First-principles data

rutile TiO2 (space group P42/mnm), Cr on Ti's site, charge 0, spin 1, about C2 symmetry, nucleus: Ti with 6 O at 1.85 to 2.09 Å, 3.55 Å from the atom with the most spin, mean of 2 alike | HSE06 (remark: hardly checked against measurements for such a metal) | ⁴⁷Ti hyperfine matrix eigenvalue with the smallest absolute value: -0.64 MHz | ⁴⁷Ti principal hyperfine coupling constant (intermediate in magnitude): -0.67 MHz | ⁴⁷Ti hyperfine matrix eigenvalue with the largest absolute value: -1.39 MHz | a_iso^core(⁴⁷Ti): 0.23 MHz
monoclinic HfO2 (space group P21/c), Ti on Hf's site next to Zr on Hf's site, charge +1, spin 1/2, about C1 symmetry, nucleus: Ti with 7 O at 1.88 to 2.24 Å, part of the defect, 2.06 Å from the atom with the most spin | HSE06 (remark: transition-metal guests' couplings missed their lab check; much of the isotropic part may be the PAW potential's error; the orbital term is left out, and may be large) | ⁴⁷Ti hyperfine matrix eigenvalue with the smallest absolute value: 2.72 MHz | ⁴⁷Ti principal hyperfine coupling constant (intermediate in magnitude): 3.48 MHz | ⁴⁷Ti hyperfine matrix eigenvalue with the largest absolute value: 3.67 MHz | a_iso^core(⁴⁷Ti): -1.89 MHz